{"compound": "ordered Mg0.5Cd0.5ZrNi2In", "space_group": "Amm2, No. 38", "method": "PBE", "remark": "doubtful: it includes the strain energy of another functional's geometry", "enthalpy of mixing ΔH_mix from the Cmmm end members MgZrNi2In and CdZrNi2In [meV/atom]": -1.266}
{"compound": "platinum palladium silicide PtPd5Si3", "space_group": "Amm2, No. 38", "system": "(010) slab, 11.2 Å film", "method": "PBE", "nearest-neighbor distance averaged over all atoms [Å]": 2.427, "film thickness measured between the outermost atomic centers [Å]": 9.698, "closest atom–atom distance [Å]": 2.358}
{"compound": "ordered Cd0.5Zn0.5O", "space_group": "R3m, No. 160", "system": "(11-20) slab, 6.7 Å film", "method": "PBEsol", "nearest-neighbor distance averaged over all atoms [Å]": 1.953, "film thickness measured between the outermost atomic centers [Å]": 5.447, "closest atom–atom distance [Å]": 1.854}
{"compound": "BiIn2SbTe6", "space_group": "Cm", "system": "sheet, 2 layers", "method": "LDA", "remark": "doubtful", "E_vac − EF [eV]": 5.19}
{"compound": "Cd3Se2Te", "space_group": "P21, No. 4", "system": "sulfur replacing selenium (S_Se) (site 1 of 2), 1 in 8", "method": "LDA", "remark": "doubtful: it includes the strain energy of another functional's geometry", "energy of substitution [eV]": -0.32}
{"compound": "tantalum vanadium tungsten nitride TaVWN3", "space_group": "P-6, No. 174", "method": "optB88-vdW", "DOS near EF (about ±0.4 eV) [states/eV per atom]": 0.564, "isotropic shear modulus μ (Hill approximation) [GPa]": 144.4, "Hill Young's modulus EH [GPa]": 371.7, "C11 [GPa]": 463.7, "C12 [GPa]": 237.2, "C13 [GPa]": 149.8}
{"compound": "TaAl intermetallic", "space_group": "R-3m, No. 166", "system": "neutral tantalum monovacancy (V_Ta), 32-atom cell, Ta-rich", "method": "LAK", "remark": "doubtful: it includes the strain energy of another functional's geometry", "formation enthalpy [eV]": 2.12}
{"compound": "monoclinic HfO2", "space_group": "P21/c", "system": "(010) surface, 7.8 Å film", "measured": "HfO2 (phase not stated): electron affinity = 2.7 eV", "method": "PBE", "electron affinity χ [eV]": 2.00}
{"compound": "cesium strontium vanadium oxide Cs2SrV4O12", "space_group": "P4/mmm, No. 123", "system": "neutral cesium monovacancy (v_Cs), 38-atom cell, from the pure elements", "method": "PBE", "formation enthalpy [eV]": 5.04}
{"compound": "indium gallium aluminum phosphide In3Ga2AlP6", "space_group": "P3m1, No. 156", "system": "silicon replacing gallium (Si_Ga) (site 1 of 2), 1 in 6", "method": "PBE", "remark": "doubtful", "energy of substitution [eV]": 1.23}
{"compound": "zinc-blende GaN", "space_group": "F-43m", "system": "(110) surface, 9.5 Å film", "method": "r2SCAN", "remark": "doubtful: it includes the strain energy of another functional's geometry", "surface energy [J m-2]": 2.16}
{"compound": "lanthanum disilicate", "space_group": "P21/m, No. 11", "system": "bismuth replacing silicon (Bi_Si) (site 2 of 2), 12.5% Bi", "method": "r2SCAN", "net μ_spin per cell [Bohr magnetons]": 1, "highest spin moment of any atom [Bohr magnetons]": 0.293}
{"compound": "germanium", "space_group": "P-3m1, No. 164", "system": "substitutional aluminum (Al_Ge), 1 in 36", "method": "PBE", "remark": "doubtful: it includes the strain energy of another functional's geometry", "energy of substitution [eV]": 0.24}
{"compound": "Ti3Fe5", "space_group": "Im-3m", "method": "PBE", "remark": "doubtful: it includes the strain energy of another functional's geometry", "ΔHf [eV per atom]": -0.27}
{"compound": "tantalum tungsten sulfide TaWS4", "space_group": "P-3m1, No. 164", "method": "r2SCAN+D3(BJ)", "DOS near EF (about ±0.4 eV) [states/eV per atom]": 0.316}
{"compound": "ordered Ca0.25Sr0.75", "space_group": "Pm-3m, No. 221", "system": "(111) slab, 3.4 Å film", "method": "PBE", "surface energy [J m-2]": 0.38}